PBE0@PBE predicts that the monoclinic Ga2Se3 (010) surface (5.8 Å thick film) has a calculated direct gap Eg,dir of 3.299 eV. As measured, bulk Ga2Se3 (β, Cc) has a band gap of 1.98 eV (300 K, electrical).

HSE06@PBE gives a two-dimensional structure of NbOI2 (C2) (layer count 1) a calculated direct gap Eg,dir of 1.920 eV.